Formula	Space group	Case	Method	Remark	ω_max(Γ) [cm^-1]
NiLa2P2	I4/mmm	+3% equibiaxial strain in (100)	DFT (PBEsol)	without LO-TO splitting	392
CdSrAsI	R-3m	-	rVV10	without LO-TO splitting	169
Ir4GeSi	P4mm	-	PET-OMat-S (machine-learned potential)	without LO-TO splitting	468
Sn2KCsO3	C2	-	hybrid DFT (HSE06)	without LO-TO splitting	671
CuMgRbSe2	Cmme	-	DFT (r2SCAN)	without LO-TO splitting	343
HfTa3Ga4Sb4	I4mm	-	DFT (PBEsol)	without LO-TO splitting	234
AlScBeSe4	I-4	-	PET-OMAD-S (machine-learned potential)	without LO-TO splitting	475
Cd6SeS3Te2	C2	+1.2% shear deformation between [100] and [010]	DFT (PBEsol)	without LO-TO splitting	266